Simulation summary

Q: What does RPBE at r²SCAN's lattice give for a lanthanum vacancy paired with nitrogen replacing oxygen (VLa–NO) in hexagonal lanthana (P3̄m1) (charge +2, at a 4-fold site of O, C1 symmetry, local vibrational mode: the 2nd highest of 3, mainly a stretch of O-N) (remark: its lab check passed, but had no case like this)?
A: The harmonic wavenumber is 1142 cm-1.

Q: What does HSE give for gold replacing gallium (AuGa) in wurtzite gallium(III) nitride (P6₃mc) (charge 0, spin 1, about Cs symmetry, nucleus: N with 3 Ga at 1.93 to 1.95 Å and 1 Au at 2.20 Å, 2.2 Å from the atom with the most spin, mean of 2 alike) (remark: the ground state is unsure)?
A: The net p spin on the atom (in its PAW sphere) is 0.284 electrons.

Q: What does ωB97M-V/C-PCM//B3LYP-D4 give for the aqueous reaction HF + H16GeO2Si9 (SMILES O[Si]1(O)[SiH]2[SiH2][SiH]3[SiH2][SiH]([SiH2]2)[SiH2][GeH]1[SiH2]3) → H17FGeO2Si9 (SMILES O[Si](O)(F)[SiH]1[SiH2][SiH]2[SiH2][GeH2][SiH2][SiH]([SiH2]2)[SiH2]1) (in pure water, 1 M undissociated molecules, continuum solvation only) (remark: checked against only a few measurements)?
A: The Gibbs energy of reaction at 25 °C is -93.2 kJ/mol.

Task: estimate the r²SCAN result for an O atom (bonded to 3 Ga; 3.73 Å from the defect) at interstitial H (charge +1; as a hydroxyl; nearest metals Ga at 2.3 Å, Ga at 2.4 Å, Ga at 2.4 Å, Ga at 2.5 Å and Ga at 2.9 Å) in Ga₂O₃ in the amorphous phase (remark: such values missed their lab check; a learned potential made the glass).
Answer: quadrupole coupling C_Q of ¹⁷O 5.11 MHz and field-gradient asymmetry η 0.52

Q: What does PBE0-D3(BJ)/SMD//B3LYP-D4 give for the aqueous cleavage of the Ga-N bond of GaF2(H2O)-NHGa(OH)2(H2O) (a cluster model of GaN) by HCl (3 further explicit waters, etchant at 1 mol/L, its parts already together, a path on which the metal first binds the new group) (remark: this method missed its lab check; includes the metal's uptake of water; the metal may hold too few waters; forms with a further bridge, which can be much lower, were left out)?
A: The Gibbs energy of the reactant complex relative to the separated reactants (25 °C) is -22.8 kJ/mol, the Gibbs energy of the first transition state relative to the separated reactants (Ga-Cl forms, 25 °C) is -9.1 kJ/mol, the Gibbs energy of the intermediate relative to the separated reactants (with the bond whole and a new group other than water on the metal, 25 °C) is -40.8 kJ/mol, the Gibbs energy of the second transition state relative to the separated reactants (Ga-N breaks and H transfer, 25 °C) is 32.3 kJ/mol and the Gibbs energy of the product complex relative to the separated reactants (25 °C) is -54.5 kJ/mol.

Task: estimate the r²SCAN result for an O atom (bonded to 1 In and 2 Ga; 2.70 Å from the defect) at interstitial H (charge +1; as a hydroxyl; nearest metals Ga at 2.4 Å, Ga at 2.5 Å, Ga at 2.7 Å, Ga at 2.7 Å and In at 3.5 Å) in amorphous indium gallium oxide with an atomic In:Ga ratio of 1:5 (remark: not checked against measurements; a learned potential made the glass; includes a lasting rearrangement of the glass; without the cell's charged background, about 0.2 eV higher per unit of positive charge; with the core hole its sign may differ).
Answer: initial-state O 1s binding-energy shift (relative to its element's mean in the defect-free film) 0.10 eV and initial-state O 1s binding-energy shift (relative to the same atom without the defect) 0.06 eV

Task: estimate the TASK on r²SCAN geometries result for Sn_Mg-doped MgZnO₂ (Pmc21) at 12.5% site fraction, 2.6×10²¹ Sn/cm³ (neutral dopants arranged periodically in an ordered alloy, fixed undoped r2SCAN cell, without spin-orbit interaction) (remark: not checked against measurements; the host is distorted throughout the cell).
Answer: theoretical mean energy of the second-lowest impurity band in the gap (above the valence band edge) 1.53 eV, theoretical bottom of the second-lowest impurity band in the gap (above the valence band edge) 1.18 eV, theoretical top of the second-lowest impurity band in the gap (above the valence band edge) 1.67 eV, filling of the second-lowest impurity band in the gap 100 %, share on Sn of the second-lowest impurity band in the gap 30 % and share on Sn's neighbors of the second-lowest impurity band in the gap 55 %

Q: What does rev-vdW-DF2 give for bilayer MoSSe with the Se–Se interface (S–Mo–Se/Se–Mo–S) and AbA BcB stacking (under +2% biaxial strain, stacking listed bottom to top, anions in uppercase) (remark: not checked against measurements)?
A: The electrostatic potential step (vacuum above minus below) is -48.3 mV, the interlayer shear mode of rigid layers is 19.5 cm-1, the interlayer breathing mode of rigid layers is 32.3 cm-1, the splitting of the top two valence bands at K is 56 meV and the mean electrostatic potential at the upper layer's atoms minus the lower's is -45.6 mV.

Task: estimate the r²SCAN on r²SCAN+rVV10 geometries result for a surface O atom (bonded to 2 Si, and to Hf of the adsorbate; 0.5 Å below the adsorbate-free surface's top heavy atom) beside intact adsorbed HfCp2Cl2 on dried amorphous SiO2, with strained, exposed Si and 1.4 free OH per nm² (coverage 0.69 per nm²) (remark: one small patch, and a learned potential made the glass; the surface is metastable, as it has a lower form).
Answer: Bader charge of O (ground state) -1.53 e and Bader charge of O (with the core hole, counting its charge) -0.92 e

Q: What does r²SCAN on HSE06 geometries give for tungsten replacing hafnium paired with aluminum replacing hafnium (WHf–AlHf) in ordered Hf₀.₅Zr₀.₅O₂ (Pc) (polar orthorhombic phase, Hf and Zr in alternate (001) planes, charge 0, spin 1/2, about C1 symmetry, nucleus: Zr with 7 O at 2.06 to 2.27 Å, 3.39 Å from the atom with the most spin) (remark: hardly checked against measurements for such a metal; the isotropic part lacks core polarization; in a test radical the isotropic part was over 25% off the all-electron value)?
A: The axial ⁹¹Zr hyperfine coupling b (A∥ = a + 2b) is -0.66 MHz.

Task: estimate the r²SCAN result for an O atom (bonded to 3 In and 1 Zn; 2.73 Å from the defect) at an O vacancy holding one H (charge +1; as H on metal; the missing O was bonded to 3 In and 1 Zn; nearest metals In at 2.2 Å, In at 2.3 Å, Zn at 2.5 Å, In at 2.6 Å and Ga at 3.3 Å) in amorphous In-Ga-Zn oxide (In:Ga:Zn = 4:1:1) (remark: such values missed their lab check; a learned potential made the glass).
Answer: quadrupole coupling C_Q of ¹⁷O 2.34 MHz and field-gradient asymmetry η 0.63

Task: estimate the LDA on r²SCAN+rVV10 geometries result for a free-standing (011) film of 4 cation layers cut from polar orthorhombic (Pca21) HfO2 (polar axis c, with 3 H2O taken up on each face and 1 × (H⁺ taken off on the positive face and H⁺ added on the negative face) per 37 Å² cell) (remark: not checked against measurements; the bare film is only metastable).
Answer: energy change from the bare film (per cell, taking up H2O, negative if favorable) -11.693 eV

Q: What does PBEsol (partly with r²SCAN force constants) + T-matrix and Boltzmann transport give for Mg on Si's site in zinc-blende GeSi (F-43m) (ordered model, neutral, 2 unpaired electrons, 1e20 defects/cm³) (remark: the same calculation in r2SCAN missed its lab check; leaves out scattering by the defect's spin or reorientation; the change in the bonds probably reaches beyond the atoms calculated; rough, as its electronic state depends on the k-points; the real, disordered material conducts heat much less well)?
A: The mean phonon-defect scattering rate (0.5 THz) is 0.077 ns⁻¹, the mean phonon-defect scattering rate (1 THz) is 1.5 ns⁻¹, the mean phonon-defect scattering rate (1.5 THz) is 15 ns⁻¹, the mean phonon-defect scattering rate (2 THz) is 150 ns⁻¹, the mean phonon-defect scattering rate (3 THz) is 87 ns⁻¹ and the mean phonon-defect scattering rate (4 THz) is 87 ns⁻¹.

Q: What does r²SCAN+rVV10 give for the band of the rock of CH3 bonded to Sn (the higher in wavenumber of 2 such; 2 modes per cell) at the reacting site after the step O-SnMe3* + H2O → O-SnMe2(OH)* + CH4 (earlier: SnMe4 binds at O-H and loses Me as CH4) on amorphous InGaZnO₄ surface model (OH coverage = 6.9 nm⁻²) (1.2 nm² per periodic cell) (remark: not checked against measurements; one small patch, and a learned potential made the glass; the product may have lower forms)?
A: The infrared intensity (per cell, field normal to the surface) is 20 km/mol.

Q: What does HSE06 on r²SCAN+rVV10 geometries give for polar orthorhombic (Pca21) HfO2 with La on 6.25% of the cation sites and H on 3.12% of the anion sites (stress-free, one quasi-random Hf30La2O62H2 cell, uniform polarization reversal with the polar and spacer layers swapping roles)?
A: The theoretical band gap (at the transition state) is 6.10 eV.

Task: estimate the rev-vdW-DF2 result for the band of the twist of SiH2 bonded to Cl and Si (one mode per cell) at the reacting site after the step SiH2Cl2(g) → SiH2Cl* + Cl* (at two neighbouring top atoms (bare Si and bare Si)) on (111)-oriented silicon with hydrogen surface termination outside the reaction site (1.2 nm² per periodic cell) (remark: the product may have lower forms).
Answer: harmonic wavenumber 664 cm-1

Q: What does r²SCAN ΔSCF on r²SCAN+rVV10 geometries give for an I atom (bonded to 3 W of the surface) of reacted HI (split into I (on W) and H (on W)) on clean W(110) surface (adsorbate coverage of 0.88 per nm²) (remark: not checked against measurements; other products may be lower)?
A: The core-level I 3d5/2 binding-energy shift (relative to I bonded to H in gaseous HI, after adding the adsorbate-free surface's work function) is -2.36 eV, the initial-state part of the I 3d5/2 shift (relative to I bonded to H in gaseous HI, after adding the adsorbate-free surface's work function) is 1.47 eV and the final-state (screening) part of the I 3d5/2 shift (relative to I bonded to H in gaseous HI, after adding the adsorbate-free surface's work function) is -3.83 eV.

Q: What does r²SCAN give for titanium interstitial in amorphous HfAl₂O₅ (charge +2 e, most stable site in each amorphous cell, cell-averaged) (remark: a learned potential made the glass)?
A: The Bader charge of Ti is 1.67 e and the net spin moment is 1 μB.

Task: estimate the r²SCAN+rVV10 result for yttrium replacing cadmium (YCd) in zincblende cadmium telluride.
Answer: Bader charge of the Y atom (defect charge +1) 1.85 e

Q: What does r²SCAN give for an O atom (bonded to 2 Ga and 1 Zn; 3.02 Å from the defect) at interstitial H (charge -1; as H on metal; nearest metals Ga at 1.6 Å, Zn at 1.7 Å, Zn at 2.8 Å, Ga at 3.1 Å and Zn at 3.4 Å) in amorphous Ga-Zn oxide (Ga:Zn = 1:2) (remark: such values missed their lab check; a learned potential made the glass; usually not the lowest form at this charge; includes a lasting rearrangement of the glass)?
A: The quadrupole coupling C_Q of ¹⁷O is 5.19 MHz and the field-gradient asymmetry η is 0.56.

Task: estimate the r²SCAN result for iron monoaluminide (FeAl) (Pm3̄m) (under (112)[1̄1̄1] shear, all other stress components relaxed) (remark: a lower, probably false magnetic state was set aside; run without spin, though a magnetic state lies lower at the highest stress; past the first instability in r2SCAN).
Answer: strain energy (at 26.2% shear strain) 177.0 meV/atom, strain energy (at 27.1% shear strain) 186.5 meV/atom and strain energy (at 28% shear strain) 195.8 meV/atom

Q: What does r²SCAN on HSE06 geometries give for Al on Ge's site next to Al on Ge's site in rutile GeO2 (P42/mnm) (charge -1, spin 1/2, about Cs symmetry, nucleus: O with 3 Ge at 1.89 to 1.90 Å, 2.66 Å from the atom with the most spin, mean of 2 alike)?
A: The quadrupole coupling eQVzz/h of ¹⁷O is 7.33 MHz and the net spin on the atom (in its Voronoi cell) is 0.026 electrons.

Task: estimate the HSE result for near-interfacial V_O defect with one N atom added, a-SiO₂ on a-InGaZnO₄, model #2 (2.3 angstroms inside the InGaZnO₄ (amorphous) from interface 1) (remark: one site in one model; the defect moves or rebonds away from this site; an unsure charge correction; a lower structure may be missing; not checked against measurements).
Answer: passivation reaction energy (negative if exothermic) exchanging atoms with N2 molecules (Fermi level at mid-gap of amorphous InGaZnO4) 1.63 eV and passivation reaction energy (negative if exothermic) from NH3, releasing 3/2 H2 (Fermi level at mid-gap of amorphous InGaZnO4) 2.74 eV

Q: What does r²SCAN molecular dynamics give for the recoil ejection of Zn from the surface of initially bare wurtzite ZnO(10-10), then modified (O replaced by 2 Cl: 1.5 per nm²) (kick along the outward normal to the Zn atom, which has 2 Zn-O and 2 Zn-Cl bonds to the surface and lies 2.85 Å below the highest atom, 1.34 nm² cell at 0 K, one trajectory after a recoil of 13.85 eV, the departing fragment being the kicked atoms with any ligands that hung on them, less any that have broken away)?
A: The kinetic energy of the departing fragment along the normal (at 8.43 fs) is 12.76 eV, the kinetic energy of the departing fragment along the normal (at 17.53 fs) is 10.78 eV, the kinetic energy of the departing fragment along the normal (at 25.57 fs) is 9.90 eV, the kinetic energy of the departing fragment along the normal (at 35.45 fs) is 9.18 eV, the kinetic energy of the departing fragment along the normal (at 45.85 fs) is 7.94 eV and the kinetic energy of the departing fragment along the normal (at 55.38 fs) is 6.82 eV.

Q: What does LAK on r²SCAN geometries give for an O vacancy holding one H (charge 0; as H on metal; the missing O was bonded to 3 In and 1 Ga; nearest metals Ga at 1.8 Å, In at 2.3 Å, In at 2.5 Å, In at 2.8 Å and In at 3.5 Å) in amorphous In-Ga-Zn oxide (In:Ga:Zn = 10:1:1) (remark: not checked against measurements; a learned potential made the glass; it may ionize in a larger cell; this form is never the stable one in HSE06)?
A: The standard deviation of the whole ESR pattern from In, Ga and H hyperfine splittings is 725.3 mT, the standard deviation of the whole ESR pattern from In, Ga and H hyperfine splittings (without the nucleus that adds most) is 18.1 mT and the participation ratio of the spin (as a share of a cell of about 180 atoms) is 0.024.

Q: What does rev-vdW-DF2 give for Os substitutional at the Pt site of freestanding single-layer 1T-PtS₂?
A: The most stable charge with Fermi level in mid gap is 0.00 e.

Task: estimate the r²SCAN+rVV10 result for a C atom (bonded to H, N and C; one of 2 alike) of intact adsorbed pyridine on amorphous Ta2O5 with 4.7 OH per nm² (coverage 0.79 per nm²) (remark: one small patch, and a learned potential made the glass; the surface is metastable, as it has a lower form).
Answer: bond length C-H 1.08 Å, bond length C-N 1.34 Å, bond length C-C 1.38 Å and height above the adsorbate-free surface's top heavy atom -1.4 Å

Task: estimate the PBE0-D3(BJ)//ωB97X-D3(BJ) result for an intermediate of the gas-phase ligand exchange Ta(N(CH3)2)5 + BH3 → TaH(N(CH3)2)4 + BH2N(CH3)2 (spin multiplicity 1, containing both the breaking and the forming bonds) (remark: not checked against measurements).
Answer: enthalpy at 298 K relative to the separated reactants -183.8 kJ/mol

Q: What does ωB97M-V/SMD//B3LYP-D4 give for the reaction of H₃O⁺(aq) with the CdS model cluster Cd(OH)(H₂O)₂-SH that hydrolyzes the Cd–S bond (hydrolysis in 1 M etchant with 3 extra explicit solvent waters) (remark: this method missed its lab check; the metal has fewer neighbors than in many solids, so may react far more easily than its film; the metal may hold too few waters; ωB97M-V's barriers on metals are below measured ones)?
A: The Gibbs energy barrier at 25 °C (largest rise from the reactants or any minimum reached first) is 53.2 kJ/mol and the log10 of the Eyring rate per bond in s⁻¹ (25 °C, 1 mol/L of etchant) is 3.5.

Task: estimate the HSE result for O vacancy with added S near the amorphous HfO₂/amorphous In₂O₃ interface (2.4 angstroms inside the In₂O₃ (amorphous) from interface 1) (remark: one site in one model; its depth differs with its charge).
Answer: net spin moment (charge state +1) 1 μB, length of the S atom's shortest bond, to In (charge state +1) 2.437 Å, intrinsic atomic orbital (IAO) charge of the S atom (charge state +1) -0.20 e and largest Hirshfeld spin of one atom, on O (charge state +1) 0.43 μB

Task: estimate the HSE result for a single W-for-Mo substitution in a freestanding 2H-MoS₂ monolayer strained in plane to εxx = εyy = −2% (remark: a lower bound, as the guest's own compounds aren't counted; not checked against measurements).
Answer: formation energy when neutral (Mo-rich, with W from bcc W) 0.18 eV and formation energy when neutral (S-rich, with W from bcc W) -2.70 eV

Task: estimate the optB88-vdW//rev-vdW-DF2 result for the reaction MoCl4(g) + 1/2 H2(g) + NH3(g) → MoN(s) + 4 HCl(g) (remark: this method missed its lab check, putting depositions too far uphill).
Answer: electronic reaction energy 0.42 eV, reaction free energy with each gas at 1 bar (200 °C) -0.57 eV, reaction free energy with each gas at 1 bar (300 °C) -0.72 eV and reaction free energy with each gas at 1 bar (400 °C) -0.87 eV